Calculated properties

Within SCAN+rVV10, TaVTi2Se8 (P-1) (on the lattice of TaVSn2Se8) is found to have a density of states within about 0.4 eV of the Fermi energy of 0.310 states/eV per atom, a spin polarization near the Fermi level of 38.18 % and a largest local magnetic moment (spin contribution) of 1.902 Bohr magnetons.

Within GGA-PBEsol, Fe4Co4SiGe3 (Cm) is found to have a density of states within about 0.4 eV of the Fermi energy of 1.038 states/eV per atom, a spin polarization near the Fermi level of -43.58 %, a largest local magnetic moment (spin contribution) of 2.122 Bohr magnetons and an energy relative to the Pm ordering of -1.230 meV per atom.

Si10 Ta1 V2 W2 (No. 139) was studied in LDA, where its density of states within about 0.4 eV of the Fermi energy equals 0.286 states/eV per atom.

Within r²SCAN, CuAgGa2Se4 (Aem2) is found to have a density of states within about 0.4 eV of the Fermi energy of 0.050 states/eV per atom and an energy relative to the I-4 ordering of 39.82 meV per atom.

Within vdW-DF3-opt2, Pb4 Si3 Sn5 (No. 156) (at 2 GPa) is found to have a density of states within about 0.4 eV of the Fermi energy of 0.231 states/eV per atom.

CaY3Zn8 (R3m) was studied in GGA-PBEsol (remark: doubtful: the average over energy may be far from the value at the Fermi level itself, and can even change the other way), where its density of states within about 0.4 eV of the Fermi energy equals 0.583 states/eV per atom.

Within GGA-PBEsol, Al1 In7 Sb8 (No. 25) (-1.5% uniaxial strain along [001]) (remark: doubtful) is found to have a density of states within about 0.4 eV of the Fermi energy of 0.444 states/eV per atom and a total energy per atom referenced to zero strain of 1.388 meV per atom.

Within GGA-PBEsol, Mn4 V1 W1 (No. 164) is found to have a density of states within about 0.4 eV of the Fermi energy of 1.374 states/eV per atom, a Voigt–Reuss–Hill shear modulus of 105.6 GPa, a Young's modulus E in the Hill approximation of 283.5 GPa, a second-order elastic constant C11 of 450.7 GPa, a second-order elastic constant C12 of 237.6 GPa and a second-order elastic constant C13 of 210.4 GPa.

Within r²SCAN+D3(BJ), Nb1 Pt4 Se8 Te2 (No. 156) (at 0.5 GPa) is found to have a density of states within about 0.4 eV of the Fermi energy of 0.314 states/eV per atom.

Hf3TiP4 (P3m1) was studied in HSE06, where its density of states within about 0.4 eV of the Fermi energy equals 0.238 states/eV per atom.

B1 Fe3 (No. 121) (-1.2% biaxial strain in the (100) plane) was studied in MVS, where its density of states within about 0.4 eV of the Fermi energy equals 0.531 states/eV per atom, its spin polarization near the Fermi level equals -35.43 % and its largest local magnetic moment (spin contribution) equals 2.525 Bohr magnetons.

TiFeN (P4/nmm) (spins 90° spiral) was studied in rVV10, where its density of states within about 0.4 eV of the Fermi energy equals 0.797 states/eV per atom, its largest local magnetic moment (spin contribution) equals 1.636 Bohr magnetons and its relative energy ΔE (FM start = 0) equals 147.6 meV per Fe atom.

Fe2 Mn1 (No. 12) (-1.5% uniaxial strain along [010]) was studied in r²SCAN, where its density of states within about 0.4 eV of the Fermi energy equals 0.854 states/eV per atom and its largest local magnetic moment (spin contribution) equals 2.264 Bohr magnetons.

Within AM05, Br1 Co1 La1 Nb2 O7 (No. 123) (+0.75% biaxial strain in the (001) plane) is found to have a density of states within about 0.4 eV of the Fermi energy of 0.390 states/eV per atom, a spin polarization near the Fermi level of -76.00 % and a largest local magnetic moment (spin contribution) of 2.509 Bohr magnetons.

B1 Ga1 N1 Sb1 (No. 156) (at 4.5 GPa) was studied in rev-vdW-DF2, where its density of states within about 0.4 eV of the Fermi energy equals 0.148 states/eV per atom.

Within HSE06, CoNi2Cu3Al6 (Pm) (+4.5% biaxial strain in the (001) plane, other dimensions held) is found to have a density of states within about 0.4 eV of the Fermi energy of 0.210 states/eV per atom, a spin polarization near the Fermi level of -9.40 % and a largest local magnetic moment (spin contribution) of 1.464 Bohr magnetons.

Se5 Sn6 (No. 12) (on the lattice of Pb6Se5) was studied in GGA-PBEsol, where its density of states within about 0.4 eV of the Fermi energy equals 0.351 states/eV per atom.

Mn1 Pd4 Pt1 (No. 12) (+3% biaxial strain in the (001) plane) was studied in r²SCAN, where its density of states within about 0.4 eV of the Fermi energy equals 0.986 states/eV per atom and its largest local magnetic moment (spin contribution) equals 4.172 Bohr magnetons.

Within r²SCAN, LaIrSbO6 (P312) is found to have a density of states within about 0.4 eV of the Fermi energy of 0.404 states/eV per atom, a spin polarization near the Fermi level of -70.41 % and a largest local magnetic moment (spin contribution) of 0.654 Bohr magnetons.

Within GAM, Ta4 V1 W1 (No. 51) is found to have a density of states within about 0.4 eV of the Fermi energy of 1.244 states/eV per atom and an energy relative to the Pmmm ordering of -0.710 meV per atom.

Within optB88-vdW, Zr3CrSi4C8 (P1) is found to have a density of states within about 0.4 eV of the Fermi energy of 0.318 states/eV per atom, a spin polarization near the Fermi level of 14.74 % and a largest local magnetic moment (spin contribution) of 0.586 Bohr magnetons.

Within MVS, Co6 Ge4 Ni1 (No. 156) is found to have a density of states within about 0.4 eV of the Fermi energy of 1.022 states/eV per atom, a spin polarization near the Fermi level of -60.23 % and a largest local magnetic moment (spin contribution) of 1.684 Bohr magnetons.

Within rev-vdW-DF2, Co1 Ga2 Ni1 (No. 123) (P4/mmm order with 33% unlike pairs) is found to have a density of states within about 0.4 eV of the Fermi energy of 0.503 states/eV per atom.

Within HISS, S1 Te1 V1 (No. 10) (no spin) is found to have a density of states within about 0.4 eV of the Fermi energy of 0.258 states/eV per atom.

Within vdW-DF-C09, Au1 N1 V3 (No. 123) (on the lattice of Mn3AuN) is found to have a density of states within about 0.4 eV of the Fermi energy of 0.939 states/eV per atom.

Within optB88-vdW, BaMgAu2Zn (C2) is found to have a density of states within about 0.4 eV of the Fermi energy of 0.450 states/eV per atom.

Ru3 Ta2 V1 (No. 194) (on the lattice of Ta2VFe3) was studied in GGA-PBEsol, where its density of states within about 0.4 eV of the Fermi energy equals 0.945 states/eV per atom.

Nb1 Ta1 Ti10 (No. 12) (+3.6% biaxial strain in the (001) plane, other dimensions held) was studied in r²SCAN, where its density of states within about 0.4 eV of the Fermi energy equals 1.582 states/eV per atom, its total energy per atom referenced to zero strain equals 33.29 meV per atom and its average in-plane stress (σxx + σyy)/2 (tensile > 0) equals 7.878 GPa.

Within GGA-PBEsol, Rh6 Ta7 (No. 166) is found to have a density of states within about 0.4 eV of the Fermi energy of 0.839 states/eV per atom.

Within GAM, C1 Mo2 (No. 62) (on the lattice of Nb2C) is found to have a density of states within about 0.4 eV of the Fermi energy of 0.700 states/eV per atom.

C8 Nb3 Si5 (No. 156) (at 8 GPa) was studied in LAK, where its density of states within about 0.4 eV of the Fermi energy equals 0.311 states/eV per atom.

Within HSE06, C6 Mo1 Si2 Ta2 W1 (No. 8) (-1.2% biaxial strain in the (001) plane) is found to have a density of states within about 0.4 eV of the Fermi energy of 0.253 states/eV per atom, a total energy per atom referenced to zero strain of 4.154 meV per atom and an average in-plane stress (σxx + σyy)/2 (tensile > 0) of -4.664 GPa.